Computed values

When perovskite SrTiO3 ((111) film at +3% biaxial strain, space group Cc, pseudocubic axes a ≤ b ≤ c) is calculated with DFT (LDA) (remark: the same calculation in r2SCAN+rVV10 missed its lab check; the cell is polar, so this may be a frozen ferroelectric's response; r2SCAN+rVV10 missed a lab check of how strain shifts anatase's soft mode; omits the quantum motion that keeps real SrTiO3 non-polar), the soft-mode share of the ionic permittivity along a is 0.29 and the soft-mode share of the ionic permittivity along c is 0.48. When Ruddlesden-Popper-type Sr3Ti2O7 ((001) film at +0.5% biaxial strain, space group I4/mmm, the ideal Ruddlesden-Popper cell's axes a ≤ b) is calculated with r2SCAN+rVV10 (remark: this method missed its lab check; r2SCAN+rVV10 missed a lab check of how strain shifts anatase's soft mode), the soft-mode share of the ionic permittivity along a is 0.80 and the soft-mode share of the ionic permittivity along b is 0.80.